DFT results

Crystal & Symmetry & Functional & Formation energy [eV/atom] \\
\hline
Ti$_{2}$VZnN & P4/mmm & r²SCAN & -0.90 \\
Zr$_{2}$NbGa & P4/mmm & r²SCAN & -0.29 \\
Zr6MnIr5 & Cmmm & r²SCAN & -0.74 \\
KPt$_{2}$Te$_{3}$ & R$\bar{3}$m & r²SCAN+rVV10 & -0.64 \\
NiAu$_{7}$Zn$_{4}$ & P$\bar{1}$ & r²SCAN & -0.13 \\
RbCeSn$_{2}$Br$_{8}$ & P$\bar{1}$ & r²SCAN+U & -1.47 \\
C$_{12}$H$_{20}$CuN$_{10}$O$_{6}$ & P$\bar{1}$ & r²SCAN+rVV10 & -0.19 \\
CaYMgAg & P4mm & r²SCAN & -0.19 \\